We ran transition-state theory with Eckart tunneling on r2SCAN-D4//ωB97X-D3(BJ) on the gas-phase addition MoO2F2 + N2H4 → MoO(NH2NH)(OH)F2 (remark: not checked against measurements; may be far slower at low pressure) and found that its log10(k$_{∞}$/cm³ molecule⁻¹ s⁻¹) at 100 °C is -19.4, its log10(k$_{∞}$/cm³ molecule⁻¹ s⁻¹) at 200 °C is -18.5, its log10(k$_{∞}$/cm³ molecule⁻¹ s⁻¹) at 300 °C is -17.9 and its log10(k$_{∞}$/cm³ molecule⁻¹ s⁻¹) at 400 °C is -17.4.
We ran transition-state theory with Eckart tunneling on PBE0-D3(BJ)//ωB97X-D3(BJ) on the gas-phase addition pathway from MoO$_{2}$Cl$_{2}$ + H$_{2}$ to Mo(OH)$_{2}$Cl$_{2}$ (remark: not checked against measurements; needs a change of spin, so may be far slower; may be far slower at low pressure; a path in another spin may be far faster) and found that its common logarithm of the limiting high-pressure second-order rate constant in cm³/(molecule·s) at 100 °C via the singlet pathway is -37.3, its common logarithm of the limiting high-pressure second-order rate constant in cm³/(molecule·s) at 200 °C via the singlet pathway is -33.0, its common logarithm of the limiting high-pressure second-order rate constant in cm³/(molecule·s) at 300 °C via the singlet pathway is -29.6 and its common logarithm of the limiting high-pressure second-order rate constant in cm³/(molecule·s) at 400 °C via the singlet pathway is -27.2.
We ran transition-state theory with Eckart tunneling on PBE0-D3(BJ)//ωB97X-D3(BJ) on the gas-phase ligand exchange MoO2Cl2 + AlH(CH3)2 → MoH(O)2Cl + Al(CH3)2Cl (remark: not checked against measurements; in ωB97M-V at 300 °C it's limited by collisions, so only an upper bound; overstated, as the saddle lies below the reactants) and found that its log10(k$_{∞}$/cm³ molecule⁻¹ s⁻¹) at 100 °C is -9.5, its log10(k$_{∞}$/cm³ molecule⁻¹ s⁻¹) at 200 °C is -9.4, its log10(k$_{∞}$/cm³ molecule⁻¹ s⁻¹) at 300 °C is -9.4 and its log10(k$_{∞}$/cm³ molecule⁻¹ s⁻¹) at 400 °C is -9.4.
When the gas-phase reaction Hf(CH3O)3Cp + B(OH)(OSiH3)2 → Hf(OB(OSiH3)2)(CH3O)2Cp + CH3OH (second reactant: a molecular model of boron's hydroxyl; surface modeled: silica) is calculated with transition-state theory with Eckart tunneling on PW6B95-D3(BJ)//ωB97X-D3(BJ) (remark: not checked against measurements; overstated, as the saddle lies below the reactants), the log10(k$_{∞}$/cm³ molecule⁻¹ s⁻¹) at 100 °C is -16.1, the log10(k$_{∞}$/cm³ molecule⁻¹ s⁻¹) at 200 °C is -16.4, the log10(k$_{∞}$/cm³ molecule⁻¹ s⁻¹) at 300 °C is -16.6 and the log10(k$_{∞}$/cm³ molecule⁻¹ s⁻¹) at 400 °C is -16.6.
We ran transition-state theory with Eckart tunneling on PW6B95-D3(BJ)//ωB97X-D3(BJ) on the gas-phase protolysis CoCp(CO)2 + HI → CoI(CO)2 + CpH (remark: the same calculation in ωB97M-V missed its lab check on rates; needs a change of spin, so may be far slower) and found that its common logarithm of the limiting high-pressure second-order rate constant in cm³/(molecule·s) at 100 °C via the triplet pathway is -20.3, its common logarithm of the limiting high-pressure second-order rate constant in cm³/(molecule·s) at 200 °C via the triplet pathway is -18.6, its common logarithm of the limiting high-pressure second-order rate constant in cm³/(molecule·s) at 300 °C via the triplet pathway is -17.4 and its common logarithm of the limiting high-pressure second-order rate constant in cm³/(molecule·s) at 400 °C via the triplet pathway is -16.6.
We ran transition-state theory with Eckart tunneling on PW6B95-D3(BJ)//ωB97X-D3(BJ) on the gas-phase reaction Si(CH3)3(NHSi(CH3)3) + SiH3NHSiH3 → Si(CH3)3(N(SiH3)2) + Si(CH3)3(NH2) (second reactant: a molecular model of an imide bridge; surface modeled: silicon nitride) (remark: not checked against measurements) and found that its log10(k$_{∞}$/cm³ molecule⁻¹ s⁻¹) at 100 °C is -36.1, its log10(k$_{∞}$/cm³ molecule⁻¹ s⁻¹) at 200 °C is -32.1, its log10(k$_{∞}$/cm³ molecule⁻¹ s⁻¹) at 300 °C is -29.5 and its log10(k$_{∞}$/cm³ molecule⁻¹ s⁻¹) at 400 °C is -27.6.
We ran transition-state theory with Eckart tunneling on PW6B95-D3(BJ)//ωB97X-D3(BJ) on the gas-phase reaction RuO4 + SiCl(OSiH3)3 → RuO3(OSi(OSiH3)3)Cl (second reactant: a molecular model of a chloride; surface modeled: silica) (remark: not checked against measurements) and found that its log10(k$_{∞}$/cm³ molecule⁻¹ s⁻¹) at 100 °C is -33.3, its log10(k$_{∞}$/cm³ molecule⁻¹ s⁻¹) at 200 °C is -29.6, its log10(k$_{∞}$/cm³ molecule⁻¹ s⁻¹) at 300 °C is -27.2 and its log10(k$_{∞}$/cm³ molecule⁻¹ s⁻¹) at 400 °C is -25.4.
We ran transition-state theory with Eckart tunneling on r2SCAN-D4//ωB97X-D3(BJ) on the gas-phase oxidative addition Mo(CH2CHCH2)Cp(CO) + SiH2Cl2 → MoH(CH2CHCH2)(SiHCl2)Cp(CO) (remark: the same calculation in ωB97M-V missed its lab check on rates; may be far slower at low pressure) and found that its log10(k$_{∞}$/cm³ molecule⁻¹ s⁻¹) at 100 °C is -16.3, its log10(k$_{∞}$/cm³ molecule⁻¹ s⁻¹) at 200 °C is -16.2, its log10(k$_{∞}$/cm³ molecule⁻¹ s⁻¹) at 300 °C is -16.1 and its log10(k$_{∞}$/cm³ molecule⁻¹ s⁻¹) at 400 °C is -16.0.
We ran transition-state theory with Eckart tunneling on PW6B95-D3(BJ)//ωB97X-D3(BJ) on the gas-phase reaction Al(CH3)3 + SiF(OSiH3)3 → Al(CH3)2F + Si(CH3)(OSiH3)3 (second reactant: a molecular model of a fluoride; surface modeled: silica) (remark: not checked against measurements) and found that its log10(k$_{∞}$/cm³ molecule⁻¹ s⁻¹) at 100 °C is -22.2, its log10(k$_{∞}$/cm³ molecule⁻¹ s⁻¹) at 200 °C is -20.9, its log10(k$_{∞}$/cm³ molecule⁻¹ s⁻¹) at 300 °C is -19.9 and its log10(k$_{∞}$/cm³ molecule⁻¹ s⁻¹) at 400 °C is -19.2.
We ran transition-state theory with Eckart tunneling on PBE0-D3(BJ)//ωB97X-D3(BJ) on the gas-phase reaction HCl + Si(OH)(OSiH3)3 → H2O + SiCl(OSiH3)3 (second reactant: a molecular model of a lone silanol; surface modeled: silica) (remark: not checked against measurements) and found that its log10(k$_{∞}$/cm³ molecule⁻¹ s⁻¹) at 100 °C is -26.2, its log10(k$_{∞}$/cm³ molecule⁻¹ s⁻¹) at 200 °C is -23.7, its log10(k$_{∞}$/cm³ molecule⁻¹ s⁻¹) at 300 °C is -22.1 and its log10(k$_{∞}$/cm³ molecule⁻¹ s⁻¹) at 400 °C is -20.9.
We ran transition-state theory with Eckart tunneling on PW6B95-D3(BJ)//ωB97X-D3(BJ) on the gas-phase protolysis RuCp2 + HI → RuCpI + CpH (remark: the same calculation in ωB97M-V missed its lab check on rates) and found that its log10(k$_{∞}$/cm³ molecule⁻¹ s⁻¹) at 100 °C is -29.7, its log10(k$_{∞}$/cm³ molecule⁻¹ s⁻¹) at 200 °C is -25.8, its log10(k$_{∞}$/cm³ molecule⁻¹ s⁻¹) at 300 °C is -23.5 and its log10(k$_{∞}$/cm³ molecule⁻¹ s⁻¹) at 400 °C is -21.9.
We ran transition-state theory with Eckart tunneling on CCSD(T)//ωB97X-D3(BJ) on SiH(CH3)3 + AlCl3 → SiHCl(CH3)2 + Al(CH3)Cl2 (gas-phase ligand exchange) (remark: not checked against measurements) and found that its log10(k$_{∞}$/cm³ molecule⁻¹ s⁻¹) at 100 °C is -31.8, its log10(k$_{∞}$/cm³ molecule⁻¹ s⁻¹) at 200 °C is -28.2, its log10(k$_{∞}$/cm³ molecule⁻¹ s⁻¹) at 300 °C is -25.8 and its log10(k$_{∞}$/cm³ molecule⁻¹ s⁻¹) at 400 °C is -24.1.
When the gas-phase addition pathway from MoO$_{2}$Br$_{2}$ + NH$_{3}$ to Mo(NH$_{2}$O)(OH)Br$_{2}$ is calculated with transition-state theory with Eckart tunneling on PW6B95-D3(BJ)//ωB97X-D3(BJ) (remark: not checked against measurements; part of the path wasn't followed, so the barrier may be higher; needs a change of spin, so may be far slower; may be far slower at low pressure), the common logarithm of the limiting high-pressure second-order rate constant in cm³/(molecule·s) at 100 °C via the triplet pathway is -53.4, the common logarithm of the limiting high-pressure second-order rate constant in cm³/(molecule·s) at 200 °C via the triplet pathway is -45.0, the common logarithm of the limiting high-pressure second-order rate constant in cm³/(molecule·s) at 300 °C via the triplet pathway is -39.5 and the common logarithm of the limiting high-pressure second-order rate constant in cm³/(molecule·s) at 400 °C via the triplet pathway is -35.6.
We ran transition-state theory with Eckart tunneling on r2SCAN-D4//ωB97X-D3(BJ) on the gas-phase reaction Hf(CH3O)3Cp + SiH(NH2)3 → HfH(CH3O)3 + Si(NH2)3(cyclo[CHCHCHCHCH]) (second reactant: a molecular model of a hydride on nitride; surface modeled: silicon nitride) (remark: not checked against measurements; another of the model's groups binds in the highest saddle, which may lie too low) and found that its log10(k$_{∞}$/cm³ molecule⁻¹ s⁻¹) at 100 °C is -30.0, its log10(k$_{∞}$/cm³ molecule⁻¹ s⁻¹) at 200 °C is -27.2, its log10(k$_{∞}$/cm³ molecule⁻¹ s⁻¹) at 300 °C is -25.3 and its log10(k$_{∞}$/cm³ molecule⁻¹ s⁻¹) at 400 °C is -24.0.
We ran transition-state theory with Eckart tunneling on CCSD(T)//ωB97X-D3(BJ) on the silyl-transfer reaction AlF$_{3}$ + SiH$_{2}$Cl$_{2}$ → Al(SiHCl$_{2}$)F$_{2}$ + HF in the gas phase (remark: not checked against measurements) and found that its log10(k$_{∞}$/cm³ molecule⁻¹ s⁻¹) at 100 °C is -39.4, its log10(k$_{∞}$/cm³ molecule⁻¹ s⁻¹) at 200 °C is -34.0, its log10(k$_{∞}$/cm³ molecule⁻¹ s⁻¹) at 300 °C is -30.4 and its log10(k$_{∞}$/cm³ molecule⁻¹ s⁻¹) at 400 °C is -27.8.
We ran transition-state theory with Eckart tunneling on PW6B95-D3(BJ)//ωB97X-D3(BJ) on the gas-phase abstraction Ga(CH3)3 + Cl → Ga(CH2)(CH3)2 + HCl (remark: overstated, as the saddle lies below the reactants; the pair may be trapped as a complex) and found that its log10(k$_{∞}$/cm³ molecule⁻¹ s⁻¹) at 100 °C is -9.4, its log10(k$_{∞}$/cm³ molecule⁻¹ s⁻¹) at 200 °C is -9.4, its log10(k$_{∞}$/cm³ molecule⁻¹ s⁻¹) at 300 °C is -9.6 and its log10(k$_{∞}$/cm³ molecule⁻¹ s⁻¹) at 400 °C is -9.7.
When the gas-phase addition MoO2I2 + Si2H6 → MoO(SiH3O)(SiH3)I2 is calculated with transition-state theory with Eckart tunneling on CCSD(T)//ωB97X-D3(BJ) (remark: not checked against measurements; may be far slower at low pressure; its basis overbinds saddles with such heavy atoms, so the barrier is probably too low), the log10(k$_{∞}$/cm³ molecule⁻¹ s⁻¹) at 100 °C is -33.8, the log10(k$_{∞}$/cm³ molecule⁻¹ s⁻¹) at 200 °C is -29.8, the log10(k$_{∞}$/cm³ molecule⁻¹ s⁻¹) at 300 °C is -27.2 and the log10(k$_{∞}$/cm³ molecule⁻¹ s⁻¹) at 400 °C is -25.3.
When the gas-phase protolysis SiH2Cl2 + (CH3)2NNH2 → SiH2ClNHN(CH3)2 + HCl is calculated with transition-state theory with Eckart tunneling on CCSD(T)//ωB97X-D3(BJ) (remark: the same calculation in ωB97M-V missed its lab check on rates), the log10(k$_{∞}$/cm³ molecule⁻¹ s⁻¹) at 100 °C is -20.3, the log10(k$_{∞}$/cm³ molecule⁻¹ s⁻¹) at 200 °C is -19.2, the log10(k$_{∞}$/cm³ molecule⁻¹ s⁻¹) at 300 °C is -18.4 and the log10(k$_{∞}$/cm³ molecule⁻¹ s⁻¹) at 400 °C is -17.9.
We ran transition-state theory with Eckart tunneling on r2SCAN-D4//ωB97X-D3(BJ) on the gas-phase reaction SiCl3(CH2CH2CH3) + Si(NH2)3 → SiCl2(CH2CH2CH3) + SiCl(NH2)3 (second reactant: a molecular model of a K centre, which is a threefold Si with an unpaired electron; surface modeled: silicon nitride) (remark: not checked against measurements) and found that its log10(k$_{∞}$/cm³ molecule⁻¹ s⁻¹) at 100 °C is -20.0, its log10(k$_{∞}$/cm³ molecule⁻¹ s⁻¹) at 200 °C is -19.1, its log10(k$_{∞}$/cm³ molecule⁻¹ s⁻¹) at 300 °C is -18.4 and its log10(k$_{∞}$/cm³ molecule⁻¹ s⁻¹) at 400 °C is -18.0.
When the gas-phase reaction Si(CH3)2(N(CH3)2)2 + Si(O)(OSiH3)3 → Si(CH2)(CH3)(N(CH3)2)2 + Si(OH)(OSiH3)3 (second reactant: a molecular model of a non-bridging oxygen, which is an Si-O radical; surface modeled: silica) is calculated with transition-state theory with Eckart tunneling on ωB97M-V//ωB97X-D3(BJ) (remark: not checked against measurements; overstated, as the saddle lies below the reactants), the log10(k$_{∞}$/cm³ molecule⁻¹ s⁻¹) at 100 °C is -15.2, the log10(k$_{∞}$/cm³ molecule⁻¹ s⁻¹) at 200 °C is -15.7, the log10(k$_{∞}$/cm³ molecule⁻¹ s⁻¹) at 300 °C is -16.0 and the log10(k$_{∞}$/cm³ molecule⁻¹ s⁻¹) at 400 °C is -16.2.
We ran transition-state theory with Eckart tunneling on PW6B95-D3(BJ)//ωB97X-D3(BJ) on the gas-phase ligand exchange Nb((CH3)3CN)(N(CH3)2)3 + AlH3 → NbH((CH3)3CN)(N(CH3)2)2 + AlH2(N(CH3)2) (remark: not checked against measurements; in ωB97M-V at 300 °C it's limited by collisions, so only an upper bound; overstated, as the saddle lies below the reactants; the pair may be trapped as a complex) and found that its log10(k$_{∞}$/cm³ molecule⁻¹ s⁻¹) at 100 °C is -9.4, its log10(k$_{∞}$/cm³ molecule⁻¹ s⁻¹) at 200 °C is -9.3, its log10(k$_{∞}$/cm³ molecule⁻¹ s⁻¹) at 300 °C is -9.3 and its log10(k$_{∞}$/cm³ molecule⁻¹ s⁻¹) at 400 °C is -9.2.
When the gas-phase ligand-exchange reaction MoOF$_{4}$ + SiH$_{2}$Cl$_{2}$ → MoH(O)F$_{3}$ + SiHCl$_{2}$F is calculated with transition-state theory with Eckart tunneling on PBE0-D3(BJ)//ωB97X-D3(BJ) (remark: not checked against measurements), the log10(k$_{∞}$/cm³ molecule⁻¹ s⁻¹) at 100 °C is -25.1, the log10(k$_{∞}$/cm³ molecule⁻¹ s⁻¹) at 200 °C is -23.0, the log10(k$_{∞}$/cm³ molecule⁻¹ s⁻¹) at 300 °C is -21.5 and the log10(k$_{∞}$/cm³ molecule⁻¹ s⁻¹) at 400 °C is -20.5.
We ran transition-state theory with Eckart tunneling on PW6B95-D3(BJ)//ωB97X-D3(BJ) on the gas-phase addition RuO4 + H2 → RuO2(OH)2 (remark: not checked against measurements; may be far slower at low pressure) and found that its log10(k$_{∞}$/cm³ molecule⁻¹ s⁻¹) at 100 °C is -19.4, its log10(k$_{∞}$/cm³ molecule⁻¹ s⁻¹) at 200 °C is -17.8, its log10(k$_{∞}$/cm³ molecule⁻¹ s⁻¹) at 300 °C is -16.7 and its log10(k$_{∞}$/cm³ molecule⁻¹ s⁻¹) at 400 °C is -15.9.
When the exchange reaction MoO$_{2}$F$_{2}$(g) + SiH$_{3}$N(CH$_{3}$)$_{2}$(g) → MoO$_{2}$(N(CH$_{3}$)$_{2}$)F(g) + SiH$_{3}$F(g) is calculated with transition-state theory with Eckart tunneling on r2SCAN-D4//ωB97X-D3(BJ) (remark: not checked against measurements; overstated, as the saddle lies below the reactants), the log10(k$_{∞}$/cm³ molecule⁻¹ s⁻¹) at 100 °C is -12.4, the log10(k$_{∞}$/cm³ molecule⁻¹ s⁻¹) at 200 °C is -13.2, the log10(k$_{∞}$/cm³ molecule⁻¹ s⁻¹) at 300 °C is -13.6 and the log10(k$_{∞}$/cm³ molecule⁻¹ s⁻¹) at 400 °C is -13.9.
We ran transition-state theory with Eckart tunneling on ωB97M-V//ωB97X-D3(BJ) on the gas-phase ligand exchange Ni(CH2CHCH2)Cp + SiH2Cl2 → NiHCp + SiHCl2CH2CHCH2 (remark: not checked against measurements; needs a change of spin, so may be far slower) and found that its common logarithm of the limiting high-pressure second-order rate constant in cm³/(molecule·s) at 100 °C via the triplet pathway is -25.9, its common logarithm of the limiting high-pressure second-order rate constant in cm³/(molecule·s) at 200 °C via the triplet pathway is -23.6, its common logarithm of the limiting high-pressure second-order rate constant in cm³/(molecule·s) at 300 °C via the triplet pathway is -22.0 and its common logarithm of the limiting high-pressure second-order rate constant in cm³/(molecule·s) at 400 °C via the triplet pathway is -20.9.
We ran transition-state theory with Eckart tunneling on PW6B95-D3(BJ)//ωB97X-D3(BJ) on the gas-phase ligand-exchange reaction TaCl$_{5}$ + Al(C$_{2}$H$_{5}$)$_{3}$ → Ta(C$_{2}$H$_{5}$)Cl$_{4}$ + Al(C$_{2}$H$_{5}$)$_{2}$Cl (remark: not checked against measurements; overstated, as the saddle lies below the reactants) and found that its log10(k$_{∞}$/cm³ molecule⁻¹ s⁻¹) at 100 °C is -9.6, its log10(k$_{∞}$/cm³ molecule⁻¹ s⁻¹) at 200 °C is -9.6, its log10(k$_{∞}$/cm³ molecule⁻¹ s⁻¹) at 300 °C is -10.0 and its log10(k$_{∞}$/cm³ molecule⁻¹ s⁻¹) at 400 °C is -10.7.
When the gas-phase reaction CH3CH2SH + cyclo[CH2SiH2CH2SiH2] → CH3CH2SSiH2CH2SiH2CH3 (second reactant: a molecular model of a carbosilane ring of two Si; surface modeled: a low-k organosilicate) is calculated with transition-state theory with Eckart tunneling on ωB97M-V//ωB97X-D3(BJ) (remark: not checked against measurements), the log10(k$_{∞}$/cm³ molecule⁻¹ s⁻¹) at 100 °C is -38.8, the log10(k$_{∞}$/cm³ molecule⁻¹ s⁻¹) at 200 °C is -33.8, the log10(k$_{∞}$/cm³ molecule⁻¹ s⁻¹) at 300 °C is -30.5 and the log10(k$_{∞}$/cm³ molecule⁻¹ s⁻¹) at 400 °C is -28.2.
When the gas-phase ligand-exchange reaction SiCl$_{4}$ + SiH$_{3}$N(CH$_{3}$)$_{2}$ → SiCl$_{3}$N(CH$_{3}$)$_{2}$ + SiH$_{3}$Cl is calculated with transition-state theory with Eckart tunneling on r2SCAN-D4//ωB97X-D3(BJ) (remark: not checked against measurements; part of the path wasn't followed, so the barrier may be higher), the log10(k$_{∞}$/cm³ molecule⁻¹ s⁻¹) at 100 °C is -26.4, the log10(k$_{∞}$/cm³ molecule⁻¹ s⁻¹) at 200 °C is -24.2, the log10(k$_{∞}$/cm³ molecule⁻¹ s⁻¹) at 300 °C is -22.7 and the log10(k$_{∞}$/cm³ molecule⁻¹ s⁻¹) at 400 °C is -21.6.
When the gas-phase abstraction Ir(EtCp)(cod) + OH → Ir(cyclo[C(CH2CH2)CHCHCHCH])(cod) + H2O (cod: 1,5-cyclooctadiene) is calculated with transition-state theory with Eckart tunneling on r2SCAN-D4//ωB97X-D3(BJ) (remark: not checked against measurements; overstated, as the saddle lies below the reactants), the log10(k$_{∞}$/cm³ molecule⁻¹ s⁻¹) at 100 °C is -9.3, the log10(k$_{∞}$/cm³ molecule⁻¹ s⁻¹) at 200 °C is -9.6, the log10(k$_{∞}$/cm³ molecule⁻¹ s⁻¹) at 300 °C is -10.1 and the log10(k$_{∞}$/cm³ molecule⁻¹ s⁻¹) at 400 °C is -10.6.
When the silyl-transfer reaction BCl$_{3}$ + SiH$_{4}$ → BCl$_{2}$SiH$_{3}$ + HCl in the gas phase is calculated with transition-state theory with Eckart tunneling on PBE0-D3(BJ)//ωB97X-D3(BJ) (remark: not checked against measurements), the log10(k$_{∞}$/cm³ molecule⁻¹ s⁻¹) at 100 °C is -35.0, the log10(k$_{∞}$/cm³ molecule⁻¹ s⁻¹) at 200 °C is -30.2, the log10(k$_{∞}$/cm³ molecule⁻¹ s⁻¹) at 300 °C is -27.0 and the log10(k$_{∞}$/cm³ molecule⁻¹ s⁻¹) at 400 °C is -24.7.
We ran transition-state theory with Eckart tunneling on ωB97M-V//ωB97X-D3(BJ) on the oxidative addition Pt(CH$_{3}$)$_{2}$(g) + N$_{2}$H$_{4}$(g) → Pt(CH$_{3}$)$_{2}$(NH$_{2}$)$_{2}$(g) (remark: this method missed its lab check on rates; spin-contaminated; may be far slower at low pressure) and found that its log10(k$_{∞}$/cm³ molecule⁻¹ s⁻¹) at 100 °C is -24.0, its log10(k$_{∞}$/cm³ molecule⁻¹ s⁻¹) at 200 °C is -22.0, its log10(k$_{∞}$/cm³ molecule⁻¹ s⁻¹) at 300 °C is -20.6 and its log10(k$_{∞}$/cm³ molecule⁻¹ s⁻¹) at 400 °C is -19.6.
When the gas-phase ligand-exchange reaction BBr$_{3}$ + Al(CH$_{3}$)$_{3}$ → BBr$_{2}$CH$_{3}$ + Al(CH$_{3}$)$_{2}$Br is calculated with transition-state theory with Eckart tunneling on PW6B95-D3(BJ)//ωB97X-D3(BJ) (remark: not checked against measurements; overstated, as the saddle lies below the reactants), the log10(k$_{∞}$/cm³ molecule⁻¹ s⁻¹) at 100 °C is -15.3, the log10(k$_{∞}$/cm³ molecule⁻¹ s⁻¹) at 200 °C is -15.1, the log10(k$_{∞}$/cm³ molecule⁻¹ s⁻¹) at 300 °C is -15.0 and the log10(k$_{∞}$/cm³ molecule⁻¹ s⁻¹) at 400 °C is -14.9.